Calculated properties

## orthorhombic CuSbSe(010) surface [Pnma], 4.1 Å thick
r2SCAN+D3(BJ) results
surface formation energy: 0.52 J/m²